Calculated properties

reactant complex of the gas-phase ligand exchange NiCp(NO) + AlCl3 → NiCl(NO) + AlCpCl2, singlet spin state by r2SCAN-D4//ωB97X-D3(BJ) (remark: not checked against measurements; spin-contaminated) → enthalpy at 298 K relative to the separated reactants -46.5 kJ/mol
the reactant complex of the gas-phase insertion RhH(CO)4 + SiHCl → Rh(SiH2Cl)(CO)4, singlet by PBE0-D3(BJ)//ωB97X-D3(BJ) (remark: not checked against measurements) → enthalpy at 298 K relative to the separated reactants -43.2 kJ/mol
the reactant complex of the gas-phase protolysis ScCl3 + HBr → ScBrCl2 + HCl, singlet by r2SCAN-D4//ωB97X-D3(BJ) (remark: not checked against measurements) → enthalpy at 298 K relative to the separated reactants -56.9 kJ/mol
reactant complex of the gas-phase abstraction Al(CH3CH(CH3)O)(CH3)2 + CF3 → Al(CH3CH(CH3)O)(CH2)(CH3) + CHF3, doublet state by r2SCAN-D4//ωB97X-D3(BJ) (remark: not checked against measurements) → enthalpy at 298 K relative to the separated reactants -22.9 kJ/mol
pre-reactive complex for the protonolysis reaction Ti(CH3)Cl3 + HCOOH → Ti(HCOO)(CH3)Cl2 + HCl in the gas phase, singlet spin state by PW6B95-D3(BJ)//ωB97X-D3(BJ) (remark: not checked against measurements) → enthalpy at 298 K relative to the separated reactants -39.0 kJ/mol
post-reactive complex in the gas-phase reaction of HfH3(CH3O) with H2 to give HfH4 and CH3OH, singlet spin state by PW6B95-D3(BJ)//ωB97X-D3(BJ) (remark: not checked against measurements) → enthalpy at 298 K relative to the separated reactants 142.7 kJ/mol
association complex formed by MoH(O)2Br and AlH3 in the gas phase before they exchange ligands to yield MoH2(O)2 and AlH2Br, singlet spin state by PW6B95-D3(BJ)//ωB97X-D3(BJ) (remark: not checked against measurements) → enthalpy at 298 K relative to the separated reactants -104.1 kJ/mol
association complex formed by TiHCl3 and BH3 in the gas phase before they exchange ligands to yield TiH2Cl2 and BH2Cl, singlet spin state by PBE0-D3(BJ)//ωB97X-D3(BJ) (remark: not checked against measurements) → enthalpy at 298 K relative to the separated reactants -202.1 kJ/mol
pre-reactive complex for the protonolysis reaction Zr(OH)3Cl + H2O → Zr(OH)4 + HCl in the gas phase, singlet spin state by ωB97M-V//ωB97X-D3(BJ) (remark: not checked against measurements) → enthalpy at 298 K relative to the separated reactants -53.8 kJ/mol
product-side complex on the gas-phase ligand-exchange pathway from TaH(CH3O)4 + SiH4 to TaH2(CH3O)3 + SiH3OCH3, singlet spin state by r2SCAN-D4//ωB97X-D3(BJ) (remark: not checked against measurements) → enthalpy at 298 K relative to the separated reactants 15.6 kJ/mol
product-side complex on the gas-phase ligand-exchange pathway from WBr5 + GeH4 to WHBr4 + GeH3Br, doublet state by ωB97M-V//ωB97X-D3(BJ) (remark: not checked against measurements; strong spin-orbit coupling is left out) → enthalpy at 298 K relative to the separated reactants -28.4 kJ/mol
pre-reactive complex for the protonolysis reaction Ti(OH)3F + H2O → Ti(OH)4 + HF in the gas phase, singlet spin state by PBE0-D3(BJ)//ωB97X-D3(BJ) (remark: not checked against measurements) → enthalpy at 298 K relative to the separated reactants -32.7 kJ/mol
reactant complex of the gas-phase oxidative addition Rh(C2H4)Cp + SiHCl3 → RhH(SiCl3)(C2H4)Cp, singlet spin state by PBE0-D3(BJ)//ωB97X-D3(BJ) (remark: not checked against measurements) → enthalpy at 298 K relative to the separated reactants -59.7 kJ/mol
the reactant complex of the gas-phase oxidative addition Mo(CO)5 + HBr → MoHBr(CO)5, singlet by r2SCAN-D4//ωB97X-D3(BJ) (remark: not checked against measurements) → enthalpy at 298 K relative to the separated reactants -58.4 kJ/mol
the product complex of the gas-phase ligand exchange Rh(Me-amd)(CO)2 + Si2H6 → RhH(CO)2 + CH3NC(CH3)N(CH3)SiH2SiH3, singlet; Me-amd: N,N'-dimethylacetamidinate by PBE0-D3(BJ)//ωB97X-D3(BJ) (remark: not checked against measurements) → enthalpy at 298 K relative to the separated reactants -45.3 kJ/mol
prereaction complex for the addition RuOF4(g) + N2H4(g) → Ru(NH2NH)(OH)F4(g), singlet spin state by r2SCAN-D4//ωB97X-D3(BJ) (remark: not checked against measurements) → enthalpy at 298 K relative to the separated reactants -131.2 kJ/mol
the reactant complex of the gas-phase abstraction Sc(N(CH3)2)3 + Cl → Sc(CH3NCH2)(N(CH3)2)2 + HCl, doublet by PW6B95-D3(BJ)//ωB97X-D3(BJ) (remark: not checked against measurements) → enthalpy at 298 K relative to the separated reactants -323.3 kJ/mol
product complex of the gas-phase abstraction Ti(N(CH3)2)2Cl2 + OH → Ti(CH3NCH2)(N(CH3)2)Cl2 + H2O, doublet state by PBE0-D3(BJ)//ωB97X-D3(BJ) (remark: not checked against measurements) → enthalpy at 298 K relative to the separated reactants -226.8 kJ/mol
pre-reactive complex for the protonolysis reaction NiClF + HF → NiF2 + HCl in the gas phase, triplet electronic state by PBE0-D3(BJ)//ωB97X-D3(BJ) (remark: not checked against measurements) → enthalpy at 298 K relative to the separated reactants -52.4 kJ/mol
product complex of the gas-phase abstraction Ru(chd)(CO)3 + O → Ru(cyclo[CH2CHCHCHCHCH])(CO)3 + OH, triplet; chd: 1,3-cyclohexadiene by PBE0-D3(BJ)//ωB97X-D3(BJ) (ωB97X-V for some structures) (remark: not checked against measurements) → enthalpy at 298 K relative to the separated reactants -230.2 kJ/mol
product complex of the gas-phase protolysis Pt(CH3)3Cp + HI → Pt(CH3)3I + CpH, singlet spin state by r2SCAN-D4//ωB97X-D3(BJ) (remark: not checked against measurements) → enthalpy at 298 K relative to the separated reactants -61.5 kJ/mol
reactant complex of the gas-phase ligand exchange MoHCp(CO)3 + AlCl3 → MoHCl(CO)3 + AlCpCl2, singlet spin state by r2SCAN-D4//ωB97X-D3(BJ) (remark: not checked against measurements) → enthalpy at 298 K relative to the separated reactants -62.2 kJ/mol
pre-reactive complex for the protonolysis reaction Ta(NH2)2F3 + NH3 → Ta(NH2)3F2 + HF in the gas phase, singlet spin state by PW6B95-D3(BJ)//ωB97X-D3(BJ) (remark: not checked against measurements) → enthalpy at 298 K relative to the separated reactants -82.3 kJ/mol
reactant complex of the gas-phase ligand exchange MoOCl3 + Al(N(CH3)2)3 → MoO(N(CH3)2)Cl2 + Al(N(CH3)2)2Cl, doublet state by ωB97M-V//ωB97X-D3(BJ) (remark: not checked against measurements) → enthalpy at 298 K relative to the separated reactants -175.0 kJ/mol